Computed values

Within DFT-HSE06, Na6PbI8 in Fm-3m is found to have a theoretical band gap of 3.94 eV. Ac<sub>3</sub>O<sub>10</sub>Os<sub>2</sub> in C2/m, No. 12 was studied in DFT-r2SCAN, where its theoretical band gap equals 0.00 eV. AgAsHg<sub>2</sub>O<sub>4</sub> in Pbam, No. 55 was studied in DFT-r2SCAN, where its theoretical band gap equals 1.19 eV. BiRbS<sub>3</sub>Sn in P2<sub>1</sub>/m, No. 11 was studied in DFT-HSE06, where its theoretical band gap equals 1.89 eV. Fe<sub>3</sub>NaO<sub>12</sub>V<sub>3</sub> in P1, No. 1 was studied in DFT-HSE06, where its theoretical band gap equals 1.04 eV. Within DFT-HSE06, BeGeMgO<sub>4</sub> in I-4, No. 82 is found to have a theoretical band gap of 5.83 eV. Within r²SCAN+rVV10, C<sub>8</sub>H<sub>17</sub>NO<sub>8</sub> in P-1, No. 2 is found to have a theoretical band gap of 4.84 eV. Within DFT-HSE06, Ag<sub>2</sub>MnS<sub>4</sub>Si in I-42m, No. 121 is found to have a theoretical band gap of 2.62 eV.